MnCuTeO₆ (Pc, #7) by DFT-r2SCAN => bulk modulus 197 GPa
GaMnB (Cmcm, #63), (010) slab by DFT-r2SCAN => work function 4.36 eV
AlLa₃S₆ (Cmc2₁, #36), (221) slab by DFT-r2SCAN => surface energy 0.58 J/m²
CuYSeS (P3m1, #156), (112̄0) slab by DFT-r2SCAN => surface energy 0.71 J/m²
Au₃SrGe (P4/nmm, #129), (001) slab by DFT-r2SCAN => surface energy 0.79 J/m²
FeGa (Pmna) by PBEsol+DMFT at 600 K with a fixed double counting => magnetic ions' share of the states at the poorer edge of the gap by DMFT, taken as 0 if there is no gap or a wide band sets it 0.00 %, mean lasting moment of the Fe atoms by DMFT 1.56 μB
Ir₂ScSi₂ (I4/mmm, #139), (116) slab by DFT-r2SCAN => surface energy 1.85 J/m²
TcBaO₃ (Pm3̄m, #221) by DFT-r2SCAN => magnetic moment 0.00 μB per atom